First-principles data

DFT (r2SCAN) run on Ga8SbAs7 (F-43m) finished: ν of the strongest IR band = 260 1/cm, IR intensity of the most intense mode = 2620 km/mol, sum of IR intensities = 2854 km/mol, highest polar LO phonon frequency = 278 1/cm
DFT (r2SCAN) run on SnGeO4 (Cmmm) finished: ν of the strongest IR band = 418 1/cm, IR intensity of the most intense mode = 1507 km/mol, sum of IR intensities = 4809 km/mol, highest polar LO phonon frequency = 821 1/cm
DFT (r2SCAN) run on brannerite-type zinc metavanadate (C2/m) finished: ν of the strongest IR band = 523 1/cm, IR intensity of the most intense mode = 4578 km/mol, sum of IR intensities = 11146 km/mol, highest polar LO phonon frequency = 987 1/cm
r2SCAN+rVV10 and r2SCAN run on thallium(III) iodate (Tl(IO3)3) (R-3) finished: ν of the strongest IR band = 680 1/cm, IR intensity of the most intense mode = 2643 km/mol, sum of IR intensities = 8387 km/mol, highest polar LO phonon frequency = 814 1/cm
DFT (r2SCAN) run on Sr3B2S6 (C2/c) finished: ν of the strongest IR band = 860 1/cm, IR intensity of the most intense mode = 975 km/mol, sum of IR intensities = 4210 km/mol, highest polar LO phonon frequency = 888 1/cm
r2SCAN and HSE06 run on CuZn2F6 (P42/mnm) finished: ν of the strongest IR band = 420 1/cm, IR intensity of the most intense mode = 857 km/mol, sum of IR intensities = 2049 km/mol, highest polar LO phonon frequency = 543 1/cm
DFT (r2SCAN) run on Ti2Pt2AlSb (I-42d) finished: ν of the strongest IR band = 214 1/cm, IR intensity of the most intense mode = 781 km/mol, sum of IR intensities = 1860 km/mol, highest polar LO phonon frequency = 338 1/cm
DFT (r2SCAN) run on LiBaB9O15 (R3c) finished: ν of the strongest IR band = 1001 1/cm, IR intensity of the most intense mode = 2725 km/mol, sum of IR intensities = 22421 km/mol, highest polar LO phonon frequency = 1519 1/cm
r2SCAN+rVV10 and r2SCAN run on Cs2Hg3I8 (Cm) finished: ν of the strongest IR band = 67 1/cm, IR intensity of the most intense mode = 93.8 km/mol, sum of IR intensities = 618 km/mol, highest polar LO phonon frequency = 162 1/cm
r2SCAN+rVV10 and r2SCAN run on Ba3Ca3As4P2 (P-62m) finished: ν of the strongest IR band = 210 1/cm, IR intensity of the most intense mode = 892 km/mol, sum of IR intensities = 3032 km/mol, highest polar LO phonon frequency = 243 1/cm
DFT (r2SCAN) run on CdSO4·H2O (P21/c) finished: ν of the strongest IR band = 3251 1/cm, IR intensity of the most intense mode = 1862 km/mol, sum of IR intensities = 7852 km/mol, highest polar LO phonon frequency = 3343 1/cm
r2SCAN+rVV10 and r2SCAN run on CdInAsS (R3m) finished: ν of the strongest IR band = 215 1/cm, IR intensity of the most intense mode = 562 km/mol, sum of IR intensities = 1136 km/mol, highest polar LO phonon frequency = 314 1/cm
DFT (r2SCAN) run on La2PtO4 (Cmce) finished: ν of the strongest IR band = 317 1/cm, IR intensity of the most intense mode = 1211 km/mol, sum of IR intensities = 5871 km/mol, highest polar LO phonon frequency = 585 1/cm
r2SCAN+U and HSE06 run on Bi25FeO40 (P23) finished: ν of the strongest IR band = 219 1/cm, IR intensity of the most intense mode = 12814 km/mol, sum of IR intensities = 68794 km/mol, highest polar LO phonon frequency = 633 1/cm
r2SCAN+rVV10 and r2SCAN run on YInTe3 (Ama2) finished: ν of the strongest IR band = 137 1/cm, IR intensity of the most intense mode = 283 km/mol, sum of IR intensities = 986 km/mol, highest polar LO phonon frequency = 201 1/cm
r2SCAN and HSE06 run on Sc2CrTeO8 (Cmmm) finished: ν of the strongest IR band = 461 1/cm, IR intensity of the most intense mode = 3211 km/mol, sum of IR intensities = 16406 km/mol, highest polar LO phonon frequency = 869 1/cm
DFT (r2SCAN) run on Al2GeS (I-42d) finished: ν of the strongest IR band = 340 1/cm, IR intensity of the most intense mode = 646 km/mol, sum of IR intensities = 1913 km/mol, highest polar LO phonon frequency = 428 1/cm
r2SCAN+rVV10 and r2SCAN run on r-boron monosulfide (R-3m) finished: ν of the strongest IR band = 652 1/cm, IR intensity of the most intense mode = 338 km/mol, sum of IR intensities = 341 km/mol, highest polar LO phonon frequency = 707 1/cm
DFT (r2SCAN) run on Na5Hf2F13 (C2/m) finished: ν of the strongest IR band = 458 1/cm, IR intensity of the most intense mode = 465 km/mol, sum of IR intensities = 4107 km/mol, highest polar LO phonon frequency = 596 1/cm
DFT (r2SCAN) run on monoclinic Y4Al2O9 finished: ν of the strongest IR band = 763 1/cm, IR intensity of the most intense mode = 921 km/mol, sum of IR intensities = 11586 km/mol, highest polar LO phonon frequency = 926 1/cm
DFT (r2SCAN) run on Cd5(BO3)3Cl (Cm) finished: ν of the strongest IR band = 1210 1/cm, IR intensity of the most intense mode = 3769 km/mol, sum of IR intensities = 12293 km/mol, highest polar LO phonon frequency = 1338 1/cm
DFT (r2SCAN) run on Na2S2O3 (P21/c) finished: ν of the strongest IR band = 1118 1/cm, IR intensity of the most intense mode = 602 km/mol, sum of IR intensities = 2687 km/mol, highest polar LO phonon frequency = 1175 1/cm
DFT (r2SCAN) run on BaYAgS3 (Cmcm) finished: ν of the strongest IR band = 161 1/cm, IR intensity of the most intense mode = 763 km/mol, sum of IR intensities = 2265 km/mol, highest polar LO phonon frequency = 295 1/cm
r2SCAN+rVV10 and r2SCAN run on rubidium tetrabromoaurate (RbAuBr4) (P21/c) finished: ν of the strongest IR band = 246 1/cm, IR intensity of the most intense mode = 46.1 km/mol, sum of IR intensities = 170 km/mol, highest polar LO phonon frequency = 251 1/cm
PBEsol+U run on copper(II) molybdate-III finished: ν of the strongest IR band = 751 1/cm, IR intensity of the most intense mode = 1597 km/mol, sum of IR intensities = 6737 km/mol, highest polar LO phonon frequency = 924 1/cm
r2SCAN+U and HSE06 run on Bi2FeSnO6 (P21/c) finished: ν of the strongest IR band = 369 1/cm, IR intensity of the most intense mode = 1228 km/mol, sum of IR intensities = 9824 km/mol, highest polar LO phonon frequency = 616 1/cm
DFT (r2SCAN) run on Sr4Hf3O10 (I4/mmm) finished: ν of the strongest IR band = 597 1/cm, IR intensity of the most intense mode = 4878 km/mol, sum of IR intensities = 17908 km/mol, highest polar LO phonon frequency = 754 1/cm
r2SCAN+rVV10 and r2SCAN run on Ca5Al2Sb6 (Pbam) finished: ν of the strongest IR band = 174 1/cm, IR intensity of the most intense mode = 859 km/mol, sum of IR intensities = 3874 km/mol, highest polar LO phonon frequency = 310 1/cm
DFT (r2SCAN) run on chalcopyrite CdSiAs2 (I-42d) finished: ν of the strongest IR band = 386 1/cm, IR intensity of the most intense mode = 454 km/mol, sum of IR intensities = 902 km/mol, highest polar LO phonon frequency = 399 1/cm
DFT (r2SCAN) run on BaAg2F8 (I-4) finished: ν of the strongest IR band = 579 1/cm, IR intensity of the most intense mode = 840 km/mol, sum of IR intensities = 1827 km/mol, highest polar LO phonon frequency = 637 1/cm
r2SCAN+rVV10 and r2SCAN run on La2YIn3Te6 (C2/m) finished: ν of the strongest IR band = 113 1/cm, IR intensity of the most intense mode = 751 km/mol, sum of IR intensities = 2834 km/mol, highest polar LO phonon frequency = 171 1/cm
DFT (r2SCAN) run on KIn(TeO3)2 (Pnma) finished: ν of the strongest IR band = 703 1/cm, IR intensity of the most intense mode = 1458 km/mol, sum of IR intensities = 5296 km/mol, highest polar LO phonon frequency = 813 1/cm